ZrPtSe₂Te₂, Bi_Te center (next to 2 Pt and 1 Zr) in a sheet, 25% Bi / PBE / near-Fermi-level density of states (DOS, window half-width ≈ 0.4 eV): 0.291 states/eV per atom
bcc vanadium metal, (110) surface, 8.5 Å film / PBEsol / work function: 4.86 eV [measured: V (Im-3m): work function = 4.3 eV (bulk)]
hafnium(IV) telluride, neutral Vac_Te center in a sheet, 36-atom cell, Te-rich / PET-MAD-S 1.6 (machine-learned potential) / ΔE_f: 2.21 eV
ordered InSe₀.₅S₀.₅ (No. 31), (100) surface, 8.1 Å film / PBEsol / electron affinity χ: 4.54 eV
titanium(II) selenide (No. 62) / PBEsol (remark: doubtful: the cells may differ in a second way, such as a distortion that only some of them made, so their differences needn't come from the stated change) / near-Fermi-level density of states (DOS, window half-width ≈ 0.2 eV): 0.543 states/eV per atom
ordered Al₀.₅Ga₀.₅N (No. 115), (100) surface, 4.7 Å film / PBE+D3(BJ) / calculated smallest direct gap: 1.578 eV
ordered CdSe₀.₇₅Te₀.₂₅ (No. 8), As_Se center (site 2 of 3), 1 in 12 / PBEsol (remark: doubtful) / cell spin magnetic moment: 0.488 Bohr magnetons / largest single-site spin moment (m_max): 0.080 Bohr magnetons
Ba2WTeO8 (I-4) / SCAN / calculated E_g: 3.61 eV
zinc telluride / PBE / length of lattice vector a: 6.180 Å / crystallographic density D_x: 5.430 g/cm^3 / mean nearest-neighbour distance: 2.676 Å / smallest interatomic separation: 2.676 Å [measured: a = 6.09 Å (zincblende, 300 K), density = 5.7 g/cm³ (300 K)]
strontium disilicide (No. 62), neutral Vac_Sr center (9-fold site), 24-atom cell / PBEsol (remark: doubtful: the moment doesn't fit the electron count, so bands are partly filled on this k-mesh) / cell spin magnetic moment: 0.697 Bohr magnetons / largest single-site spin moment (m_max): 0.047 Bohr magnetons
LuBiV₂O₈ (No. 82) / r2SCAN / formation enthalpy: -2.70 eV atom⁻¹
niobium monophosphide (No. 187), (11-20) surface, 8.2 Å film / r2SCAN / mean nearest-neighbour distance: 2.487 Å / z_max − z_min of the slab's atomic positions: 6.648 Å / smallest interatomic separation: 2.443 Å
PdNiGeSi (No. 11), (001) surface, 12.0 Å film / PBEsol / surface energy σ: 1.47 J/m^2
C16 Zr2Ni (I4/mcm), (101) surface, 6.0 Å film / LDA / near-Fermi-level density of states (DOS, window half-width ≈ 0.2 eV): 1.258 states/eV per atom
SnPtS2Se2 (P2/m) / r2SCAN+D3(BJ) / m_e*: 0.57 mₑ
MgZnSe2 (R3m), neutral Zn interstitial, 28-atom cell, from the pure elements / AM05 (remark: doubtful: it includes the strain energy of another functional's geometry) / ΔE_f: 2.48 eV
Ni₂PI (No. 8) / SevenNet-0 (machine-learned potential) / formation enthalpy: -0.26 eV atom⁻¹
B2 CoAl (Pm-3m) / PET-MAD-S 1.6 (machine-learned potential) / V/N: 11.2 Å3/atom
rutile germanium(IV) oxide, P_O center, under -2% of biaxial strain in the (001) plane, 1 in 16 / PBEsol / length of lattice vector a: 4.342 Å / unit-cell parameter c: 3.062 Å / mean dopant–neighbour distance over the 3 closest atoms: 2.190 Å / volume change per atom: 4.729 %
strontium monotelluride, (110) thin film, about 9 Å thick, with Ba for the outermost Sr / HSE06 / VBM depth below vacuum: 4.38 eV
Nb₅Se₄ (No. 87), neutral Vac_Nb center (12-fold site), 27-atom cell, Nb-rich / PET-OMat-S (machine-learned potential) / ΔE_f: 1.57 eV
ordered AlSb₀.₅P₀.₅ (No. 160), (11-20) surface, 4.1 Å film / PBEsol / electron affinity χ: 3.77 eV
ordered AgTiSi₀.₅Ge₀.₅ (No. 31), neutral Si_Ag center (next to 2 Ag, 3 Ge, 1 Si and 6 Ti), 24-atom cell / r2SCAN / average outward movement of the atoms coordinating the defect site: -0.053 Å / maximum host-atom displacement Δr_max: 0.166 Å
BiSbSeTe₂ (No. 12), atomically thin sheet, 2 layers / r2SCAN+D3(BJ) / mean nearest-neighbour distance: 2.967 Å / z_max − z_min of the atomic positions: 17.41 Å / average spacing between neighboring layers: 10.26 Å